compound; functional; remark; result
TiNi on Ge(110); r2SCAN with HSE06 band edges; this method failed its lab check; "electron barrier height 0.49 eV; hole barrier height 0.16 eV"
cubic PdAs2(111)/tetragonal La2BiO2(101); r2SCAN+rVV10; -; "work per unit area to separate the interface into two free surfaces 1.43 J/m2; shortest interatomic distance across the interface 2.18 angstrom; contact potential difference V_CPD 2.58 eV"
cubic Ir2P(110)/cubic BP(110); r2SCAN+rVV10; -; "shortest interatomic distance across the interface 2.00 angstrom; interfacial dipole energy 0.04 eV"
crystalline Mo3TiC4 on amorphous Al2O3 with 7 O/nm² between them; r2SCAN; a learned potential made the glass; separated-electrode WF 5.309 eV